Within r2SCAN+D3(BJ), GaOSc₃ (space group Pm3̄m, No. 221) is found to have a DOS within ~0.4 eV of EF of 0.629 states/eV per atom. Zinc replacing aluminum (ZnAl) in Al₂CaMgPt₂ (space group P3̄m1, No. 164) (1 in 12) was studied in BEEF-vdW (remark: doubtful), where its DOS within ~0.4 eV of EF equals 0.390 states/eV per atom. PdSb₃Zr₂ (space group P4̄m2, No. 115) was studied in r²SCAN, where its DOS within ~0.4 eV of EF equals 0.487 states/eV per atom. Ruthenium replacing aluminum (RuAl) in beta1-AlCu₃ (1 in 8) was studied in AM05, where its DOS within ~0.4 eV of EF equals 0.346 states/eV per atom. Within optB88-vdW, In3Al5N6P2 (space group P3m1) is found to have a DOS within ~0.4 eV of EF of 0.061 states/eV per atom. Within HSE, Ag substituting for Au (14-fold site) in Au8Cu4Bi (space group C2/m) (1 in 16) is found to have a DOS within ~0.4 eV of EF of 0.280 states/eV per atom. Within SG4, a neutral antimony-site vacancy (VSb) (site 3 of 3) in AgSb₃Sn₂ (space group Cc, No. 9) (36-atom cell) is found to have a DOS within ~0.4 eV of EF of 0.246 states/eV per atom. Within LDA (VWN), Ti4Mo2CoNi (space group I4/mmm) is found to have a DOS within ~0.4 eV of EF of 0.942 states/eV per atom. Within GGA-PBEsol, rhenium replacing lead (RePb) in lead dioxide (space group Pnma, No. 62) (1 in 8) is found to have a DOS within ~0.4 eV of EF of 0.109 states/eV per atom. Al₄CoNi₂Ti (space group P4/mmm, No. 123) was studied in HSEsol, where its DOS within ~0.4 eV of EF equals 0.328 states/eV per atom. Within LDA, O substituting for N (next to 1 Ti and 5 Zr) in Zr3TiN4 (space group I4/mmm) (1 in 16) is found to have a DOS within ~0.4 eV of EF of 0.403 states/eV per atom. Scandium replacing yttrium (ScY) in AgMg₂Y (space group Cmcm, No. 63) (1 in 8) was studied in HSE, where its DOS within ~0.4 eV of EF equals 0.518 states/eV per atom.